Calculated properties

CaScSiH in P-6m2 by PET-MAD-S 1.6 (machine-learned potential) => volume 19 Å³/atom
trigonal Cd₂CaAs₂ in P3̄m1, No. 164 by HSE => calculated smallest direct gap 1.103 eV
tetragonal Ir₂CoTi in P4mm, No. 99 by GGA-PBEsol (remark: without LO-TO splitting) => highest zone-center phonon 277 cm-1
tetragonal ZnNaAs in P4/nmm, No. 129, (001)-plane biaxial strain: -2.25% by GGA-PBEsol => calculated smallest direct gap 0.393 eV
rhombohedral YLaO₃ in R3̄c, No. 167 by r²SCAN => density 5.931 g/cm³, mean distance to the nearest neighbour 2.259 Å, lattice constant a 6.052 Å, lattice constant c 14.61 Å, mean distance from the Y site to its 6 nearest neighbours 2.246 Å
tetragonal ZnNaP in P4/nmm, No. 129 by DFT-LDA => calculated band gap 0.8 eV
tetragonal B₂AsSb in P4̄m2, No. 115, (100)-plane biaxial strain: +3% by GGA-PBEsol => volume 17 Å³/atom
tetragonal GeSi₃ in P4̄m2, No. 115 by HSE => calculated band gap 1.1 eV